{"compound": "polar orthorhombic (Pca21) Hf0.5Zr0.5O2 with La on 6.25% of the cation sites and Ta on 6.25% of the cation sites", "system": "clamped to the polar phase's (001) plane at 0% biaxial strain, in its own lowest orientation, one quasi-random Hf14Zr14La2Ta2O64 cell", "method": "r²SCAN+rVV10", "effective coordination number of Ta": 6.5, "mean interatomic distance from Ta to its bonded neighbors [Å]": 2.045, "effective coordination number of O": 3.3, "mean interatomic distance from O to its bonded neighbors [Å]": 2.137}
{"compound": "polar orthorhombic (Pca21) Hf0.5Zr0.5O2 with Al on 6.25% of the cation sites and Ta on 6.25% of the cation sites", "system": "clamped to the polar phase's (001) plane at +2% biaxial strain, in its own lowest orientation, one quasi-random Hf14Zr14Al2Ta2O64 cell", "method": "r²SCAN+rVV10", "effective coordination number of Ta": 6.1, "mean interatomic distance from Ta to its bonded neighbors [Å]": 2.022, "effective coordination number of O": 3.2, "mean interatomic distance from O to its bonded neighbors [Å]": 2.111}